DFT results

Q: What does HSE06 on r2SCAN geometries give for a Zn atom (bonded to 4 O; 2.56 Å from the defect) at an O vacancy holding one H (charge +1; as H on metal; the missing O was bonded to 2 Ga and 1 Zn; nearest metals Zn at 2.0 Å, Ga at 2.5 Å, Ga at 3.3 Å, In at 3.6 Å and In at 3.7 Å) in InGaZnO₄ in a low-density amorphous state at 4.75 g/cm³ (remark: such values missed their lab check; a learned potential made the glass; includes a lasting rearrangement of the glass)?
A: The ⁶⁷Zn quadrupole coupling constant (C_Q) is 30.0 MHz.

Q: What does HSE06 on r2SCAN geometries give for a Zn atom (bonded to 4 O at 1.89 to 2.02 Å) in amorphous phase of In-Ga-Zn-O with 1:1:2 cation stoichiometry (melt-quench model no. 1, without defects) (remark: such values missed their lab check; a learned potential made the glass)?
A: The ⁶⁷Zn quadrupole coupling constant (C_Q) is -16.0 MHz.

Task: estimate the LAK on r2SCAN geometries result for a Zn atom (bonded to 4 O; 2.50 Å from the defect) at interstitial H (charge -1; as a hydroxyl; nearest metals Zn at 2.5 Å, Zn at 2.5 Å, Zn at 2.5 Å, Zn at 2.6 Å and Zn at 3.1 Å) in amorphous In-Ga-Zn oxide (In:Ga:Zn = 1:1:4) (remark: such values missed their lab check; a learned potential made the glass; metals trap two of the electrons, and in HSE06 such forms are almost never as stable as charge +1).
Answer: ⁶⁷Zn quadrupole coupling constant (C_Q) -16.4 MHz

Task: estimate the HSE06 on r2SCAN geometries result for a Zn atom (bonded to 4 O; 3.26 Å from the defect) at an O vacancy (charge 0; the missing O was bonded to 4 Zn; nearest metals Zn at 1.5 Å, Zn at 1.9 Å, Zn at 2.2 Å, Zn at 2.3 Å and Zn at 3.3 Å) in amorphous In-Zn mixed oxide with a molar In-to-Zn ratio of 1:3 (remark: such values missed their lab check; a learned potential made the glass; includes a lasting rearrangement of the glass).
Answer: ⁶⁷Zn quadrupole coupling constant (C_Q) 13.4 MHz